Q: What does r2SCAN on r2SCAN+rVV10 geometries give for substitutional calcium at the Hf site in the 180° polarization domain wall lying on (010) in Pca2_1 Hf0.5Zr0.5O2 (wall propagation by O passage through the cation plane, tetragonal mode flipped with zero polar-layer shift (local Pbca stacking), (001)-layered cations, defect charge -2, located at (0, 0, 0) of the nonpolar prototype cell, areal defect density 1/(53 Å²)) (remark: not checked against measurements; uncorrected for its images' field, which can attract the wall)?
A: The barrier for the wall to step through the defect (easier direction) is 0.913 eV, the barrier for the wall to step through the defect (harder direction) is 0.959 eV, the highest overall climb for the wall to pass the defect (easier direction) is 0.913 eV and the highest overall climb for the wall to pass the defect (harder direction) is 0.959 eV.

Q: What does HSE06 on r2SCAN+rVV10 geometries give for a vacancy of O at the 180° domain wall on (11-20) in R3c LiNbO3 (Y-wall, charge state +2, defect site (0.875, 0.25, 0.625) in rhombohedral coordinates of the non-polar reference structure, 82 Å² wall area per defect) (remark: not checked against measurements; uncorrected for its images' field, which can attract the wall)?
A: The barrier for the wall to step through the defect (easier direction) is 0.001 eV, the barrier for the wall to step through the defect (harder direction) is 0.046 eV, the highest overall climb for the wall to pass the defect (easier direction) is 0.367 eV and the highest overall climb for the wall to pass the defect (harder direction) is 0.370 eV.

Q: What does HSE06 on r2SCAN+rVV10 geometries give for magnesium replacing aluminum paired with oxygen replacing nitrogen at the 180-degree domain wall on (11-20) in wurtzite AlN (IDB in the armchair configuration, complex in the 0 charge state occupying (0.333, 0.667, 0) and (0.333, 0.667, -0.5) of the nonpolar parent structure, one every 107 Å² of wall, wall moves with no bowing or kinks allowed) (remark: not checked against measurements)?
A: The barrier for the wall to step through the defect (easier direction) is 1.618 eV, the barrier for the wall to step through the defect (harder direction) is 1.895 eV, the highest overall climb for the wall to pass the defect (easier direction) is 2.107 eV, the highest overall climb for the wall to pass the defect (harder direction) is 2.611 eV and the barrier for the same area of wall without the defect is 2.017 eV.

Q: What does PBEsol on r2SCAN+rVV10 geometries give for V_O at the 180° domain wall parallel to (010) in the polar orthorhombic Pca2₁ phase of Hf0.5Zr0.5O2 (X2^- mode keeps its sign across the DW, polar layers unshifted, [001] layered cation ordering, q = 0, O_3c site at (0.25, 0.75, 0.25) in the nonpolar reference cell, 1 defect/53 Å² of DW, DW motion by O shifts inside the cation tetrahedra) (remark: not checked against measurements)?
A: The barrier for the wall to step through the defect (easier direction) is 0.044 eV, the barrier for the wall to step through the defect (harder direction) is 0.052 eV, the highest overall climb for the wall to pass the defect (easier direction) is 0.184 eV, the highest overall climb for the wall to pass the defect (harder direction) is 0.195 eV and the barrier for the same area of wall without the defect is 0.127 eV.